{"formula": "monoclinic CuTeSCl", "sg": "P2_1/c", "xc": "r²SCAN+rVV10", "hull distance [meV per atom]": 7, "cohesion energy [eV atom⁻¹]": 3.15, "density [g/cm³]": 4.49, "DFT+SOC formation energy [eV atom⁻¹]": -0.395}
{"formula": "orthorhombic Nb7Ta2Ti3", "sg": "Immm", "xc": "r²SCAN", "reflectance dip wavelength [nm]": 510, "dip reflectance [%]": 48}
{"formula": "rhombohedral VNp3Rb3S8", "sg": "R-3m", "xc": "r²SCAN+rVV10", "E_f [eV atom⁻¹]": -1.7}
{"formula": "monoclinic In3AuBa2", "sg": "Cm", "xc": "r²SCAN", "Ba 5p electron count per atom (filled states)": 5.9, "barycentre of the filled part of the Ba 5p band referenced to the Fermi energy [eV]": -13.99, "Au 5d electron count per atom (filled states)": 9.7, "barycentre of the filled part of the Au 5d band referenced to the Fermi energy [eV]": -4.27, "In 5s electron count per atom (filled states)": 1.4, "barycentre of the filled part of the In 5s band referenced to the Fermi energy [eV]": -5.37}
{"formula": "orthorhombic Fe6CaGe6", "sg": "Immm", "xc": "r²SCAN", "principal EFG component V_zz at the Ca site [×10²¹ V/m²]": -0.44, "electric field gradient asymmetry η at the calcium nucleus": 0.67, "absolute value of eQV_zz/h at the calcium nucleus [MHz]": 0.432, "highest NQR transition frequency for Ca [MHz]": 0.088}
{"formula": "tetragonal MnBaGe", "sg": "P4/nmm", "xc": "r²SCAN", "elastic tensor component C11 [GPa]": 87.5, "elastic tensor component C12 [GPa]": 5.0, "elastic tensor component C13 [GPa]": 19.6, "elastic tensor component C33 [GPa]": 32.2, "elastic tensor component C44 [GPa]": 19.9, "elastic tensor component C66 [GPa]": 36.2}
{"formula": "tetragonal Sn2GaAgSr", "sg": "I-4m2", "xc": "r²SCAN", "interband contribution to ε_2 at 3 eV": 17, "interband contribution to ε_2 at 5 eV": 4.7}
{"formula": "orthorhombic AgRbI3", "sg": "Cmc2_1", "xc": "r²SCAN+rVV10", "shortest Ag–I distance [Å]": 2.74, "shortest Rb–I distance [Å]": 3.63}
{"formula": "tetragonal Fe5Si", "sg": "P4/mmm", "xc": "r²SCAN", "density of states at the Fermi level [per eV per atom]": 0.48}
{"formula": "Ti6CO2", "sg": "Pnnm", "xc": "r²SCAN", "interband contribution to ε_2 at 0.5 eV": 55, "interband contribution to ε_2 at 0.75 eV": 33, "interband contribution to ε_2 at 1 eV": 32, "interband contribution to ε_2 at 1.25 eV": 27, "interband contribution to ε_2 at 1.5 eV": 22, "interband contribution to ε_2 at 2 eV": 18}
{"formula": "monoclinic Au2La6ON", "sg": "P2_1/c", "xc": "r²SCAN+rVV10", "La 5d partial density of states at the Fermi level per eV per La atom": 0.76, "La 4f partial density of states at the Fermi level per eV per La atom": 0.073, "Au 5d partial density of states at the Fermi level per eV per Au atom": 0.087, "O 2p partial density of states at the Fermi level per eV per O atom": 0.025, "N 2p partial density of states at the Fermi level per eV per N atom": 0.049}
{"formula": "triclinic SbP4O12", "sg": "P-1", "xc": "r²SCAN", "elastic tensor component C11 [GPa]": 69.0, "elastic tensor component C12 [GPa]": 6.4, "elastic tensor component C13 [GPa]": 25.9, "elastic tensor component C22 [GPa]": 60.7, "elastic tensor component C23 [GPa]": 30.8, "elastic tensor component C33 [GPa]": 93.4}
{"formula": "cubic InPdIrY", "sg": "F-43m", "xc": "r²SCAN", "Y 4d partial density of states at the Fermi level per eV per Y atom": 0.44, "Ir 5d partial density of states at the Fermi level per eV per Ir atom": 0.48, "Pd 4d partial density of states at the Fermi level per eV per Pd atom": 0.25, "In 5s partial density of states at the Fermi level per eV per In atom": 0.058, "In 5p partial density of states at the Fermi level per eV per In atom": 0.41}
{"formula": "CuSeS", "sg": "P213", "xc": "r²SCAN", "Cu 3d partial density of states at the Fermi level per eV per Cu atom": 0.49, "Se 4p partial density of states at the Fermi level per eV per Se atom": 0.60, "S 3p partial density of states at the Fermi level per eV per S atom": 0.44}
{"formula": "orthorhombic Rh2NiTi2", "sg": "Cmc2_1", "xc": "r²SCAN", "ω_p [eV]": 2.00, "√⟨v_F²⟩ [×10⁵ m/s]": 2.03, "ρ·λ [×10⁻¹⁶ Ω m²]": 27.1, "lowest plasma frequency ω_p [eV]": 1.76, "maximum Drude plasma frequency [eV]": 2.24, "resistivity × MFP along the best axis [×10⁻¹⁶ Ω m²]": 21.2}
{"formula": "tetragonal AlMn3Ti4", "sg": "P4/mmm", "xc": "r²SCAN", "reflectivity at 450 nm [%]": 54, "reflectivity at 550 nm [%]": 55, "reflectivity at 633 nm [%]": 54, "reflectivity at 650 nm [%]": 54}